{"compound": "vitreous Al₂O₃", "system": "reaction Al-O + HF → Al-F + H-O of one molecule with one Al-O bond, one site picked for a low TS (d(Al–O) = 1.88 Å, CN(attacked Al) = 5 O, CN(leaving O) = 3 Al, ∠Al–O–Al = 94° and 131° to the bond), product", "method": "r2SCAN+rVV10", "remark": "a learned potential made the glass; other bonds change too", "Bader charge of the attacked Al [e]": 2.52, "Bader charge of the leaving O [e]": -1.52, "Bader charge of the molecule's F [e]": -0.90, "Bader charge of the transferred H [e]": 0.65}